Calculated properties

Crystal & Space group & Functional & Result \\
\hline
orthorhombic ZnTb$_2$BaO$_5$ & Pnma & r²SCAN & size of the Zn NMR quadrupolar coupling C$_Q$ 12.8 MHz; highest ν$_{NQR}$(Zn) 3.82 MHz \\
orthorhombic CuAg$_2$Br$_2$Cl & Cmc2$_1$ & r²SCAN+rVV10 & size of the Cl NMR quadrupolar coupling C$_Q$ 9.39 MHz; highest ν$_{NQR}$(Cl) 4.85 MHz \\
rhombohedral Zn$_2$Au$_2$Mg$_2$Sc & R-3m & r²SCAN & size of the Mg NMR quadrupolar coupling C$_Q$ 2.20 MHz; highest ν$_{NQR}$(Mg) 0.660 MHz; electric field gradient V$_{zz}$ at Zn 8.12 ×10²¹ V/m²; η$_Q$(Zn) 0.00; size of the Zn NMR quadrupolar coupling C$_Q$ 23.9 MHz; highest ν$_{NQR}$(Zn) 7.18 MHz \\
monoclinic RbGd(SO$_4$)$_2$·H$_2$O & P2$_1$/c & r²SCAN & size of the Gd NMR quadrupolar coupling C$_Q$ 125 MHz; highest ν$_{NQR}$(Gd) 70.4 MHz \\
monoclinic RbSbB$_2$O$_6$ & Cc & r²SCAN & size of the Sb NMR quadrupolar coupling C$_Q$ 90.9 MHz; highest ν$_{NQR}$(Sb) 24.6 MHz \\
tetragonal Fr$_2$SeBr$_4$Cl$_2$ & I4/mmm & r²SCAN+rVV10 & size of the Br NMR quadrupolar coupling C$_Q$ 359 MHz; highest ν$_{NQR}$(Br) 179 MHz; electric field gradient V$_{zz}$ at Cl 21.7 ×10²¹ V/m²; η$_Q$(Cl) 0.00; size of the Cl NMR quadrupolar coupling C$_Q$ 42.9 MHz; highest ν$_{NQR}$(Cl) 21.5 MHz \\
monoclinic AlScLa$_2$S$_6$ & P2$_1$/c & r²SCAN & size of the Sc NMR quadrupolar coupling C$_Q$ 9.36 MHz; highest ν$_{NQR}$(Sc) 1.99 MHz; electric field gradient V$_{zz}$ at Al 1.17 ×10²¹ V/m²; η$_Q$(Al) 0.29; size of the Al NMR quadrupolar coupling C$_Q$ 4.15 MHz; highest ν$_{NQR}$(Al) 1.22 MHz \\
triclinic C$_4$N$_2$S$_6$F$_{16}$As$_2$ & P-1 & r²SCAN+rVV10 & size of the N NMR quadrupolar coupling C$_Q$ 3.65 MHz; highest ν$_{NQR}$(N) 3.02 MHz \\
orthorhombic Al$_2$IrBa & Cmcm & r²SCAN & size of the Al NMR quadrupolar coupling C$_Q$ 14.3 MHz; highest ν$_{NQR}$(Al) 4.30 MHz \\
La2MgRh3Si4 & P-4m2 & r²SCAN & size of the Mg NMR quadrupolar coupling C$_Q$ 0.476 MHz; highest ν$_{NQR}$(Mg) 0.143 MHz \\
C8H9NO9Zn & P-1 & r²SCAN+rVV10 & size of the Zn NMR quadrupolar coupling C$_Q$ 5.23 MHz; highest ν$_{NQR}$(Zn) 1.49 MHz \\
orthorhombic ZnAg$_4$Ca & Pmma & r²SCAN & size of the Zn NMR quadrupolar coupling C$_Q$ 9.35 MHz; highest ν$_{NQR}$(Zn) 2.58 MHz \\
tetragonal Ga$_2$InAgLa & I-4m2 & r²SCAN & size of the Ga NMR quadrupolar coupling C$_Q$ 5.07 MHz; highest ν$_{NQR}$(Ga) 2.54 MHz \\
trigonal GaIn$_2$Ca$_3$ & P-3m1 & r²SCAN & size of the Ga NMR quadrupolar coupling C$_Q$ 3.11 MHz; highest ν$_{NQR}$(Ga) 1.56 MHz \\
monoclinic ZnCu$_4$Ni & C2/m & r²SCAN & size of the Zn NMR quadrupolar coupling C$_Q$ 5.86 MHz; highest ν$_{NQR}$(Zn) 1.76 MHz \\
orthorhombic SnSc$_4$CSb & Cmcm & r²SCAN & size of the Sb NMR quadrupolar coupling C$_Q$ 76.8 MHz; highest ν$_{NQR}$(Sb) 23.0 MHz \\